Task: estimate the optB86b-vdW result for MgCdSeTe in Cc.
Answer: electron effective mass 0.13 mₑ

Q: What does HSE06 give for Mn3BeSe4 in P-43m (remark: not the ground state)?
A: The electron effective mass is 1.68 mₑ.

Task: estimate the r2SCAN+D3(BJ) result for Hf2SnS2Se4 in Cm, no. 8 (remark: doubtful).
Answer: electron effective mass 0.47 mₑ

Q: What does HISS give for BeZnTe2 in Cm (remark: doubtful)?
A: The electron effective mass is 0.37 mₑ.

Task: estimate the r2SCAN+D3(BJ) result for W3Se2S3Te in Cm, no. 8 (remark: doubtful).
Answer: electron effective mass 0.52 mₑ

Task: estimate the r²SCAN result for strontium orthovanadate (Sr3V2O8) in C2, no. 5 (remark: doubtful).
Answer: electron effective mass 2.23 mₑ

Task: estimate the r²SCAN result for Li2AgAsS4 in I-42m, no. 121.
Answer: electron effective mass 0.62 mₑ

Task: estimate the PBEsol result for niobium(V) oxide (Nb2O5) in C2/m, no. 12 (remark: doubtful: a label or description may not fit the structure that was computed).
Answer: electron effective mass 0.71 mₑ
In experiments on Nb2O5 (phase not stated), the electron mass is 3 m_e (density-of-states).

Q: What does r2SCAN+D3(BJ) give for a nanosheet of WMoSSe3 in P21/m, no. 11 (number of layers: 2) (remark: doubtful)?
A: The electron effective mass is 0.82 mₑ.

Task: estimate the HSE06+D3 result for InGa3Se4 in P2/m, no. 10.
Answer: electron effective mass 0.15 mₑ

Task: estimate the r2SCAN+SOC result for CsVCl6 in C2/m (remark: doubtful).
Answer: electron effective mass 3.13 mₑ

Q: What does optB86b-vdW give for MgCd4Se2Te3 in R3m, no. 160?
A: The electron effective mass is 0.07 mₑ.

Q: What does PBEsol give for SrO3 in Aea2, no. 41?
A: The electron effective mass is 1.25 mₑ.

Task: estimate the r2SCAN+rVV10 result for B2CS in I-42d, no. 122.
Answer: electron effective mass 0.35 mₑ

Task: estimate the WC result for RbKC2O2 in Cmcm, no. 63.
Answer: electron effective mass 0.64 mₑ

Q: What does HSE06+D3(BJ) give for a nanosheet of InGa5Te4S2 in Cm, no. 8 (layer count 1)?
A: The electron effective mass is 0.32 mₑ.

Q: What does r2SCAN+rVV10 give for Li4SrBi2 in R-3m, no. 166?
A: The electron effective mass is 0.34 mₑ.

Task: estimate the r2SCAN+rVV10 result for ScBi3Se4TeS in Cm, no. 8.
Answer: electron effective mass 0.29 mₑ

Task: estimate the TASK result for a sheet of AgGaP2S6 in C2 (1 layer).
Answer: electron effective mass 0.87 mₑ

Task: estimate the mBJ result for Al3GaSb2As2 in Amm2, no. 38.
Answer: electron effective mass 0.17 mₑ

Task: estimate the r2SCAN+D3(BJ) result for a nanosheet of 4H-silver iodide in P63mc, no. 186 (number of layers: 3).
Answer: electron effective mass 0.32 mₑ

Q: What does PBEsol give for Rb2LiCoCl6 in P-3m1, no. 164 (remark: doubtful)?
A: The electron effective mass is 1.92 mₑ.

Q: What does LDA give for Li2SrAsH in Cmcm?
A: The electron effective mass is 0.71 mₑ.

Task: estimate the PBEsol result for LaLu7Si8O28 in P1, no. 1.
Answer: electron effective mass 0.45 mₑ